r2SCAN predicts that a Mn substitutional on Ta (Mn_Ta) in Heusler TaCo2Al (on 1 of 8 sublattice sites) has a lattice parameter a of 5.896 angstrom, a ⟨d⟩ from the doped site to its 8 NNs of 2.558 angstrom and a relative variation of the volume per atom of -1.260 %. MACE-MPA-0 (machine-learned potential) gives a neutral interstitial O atom (O_i) in SrMgRh4 [F-43m] (24-atom cell, chemical potentials of the pure elements) an E_form of -1.52 eV.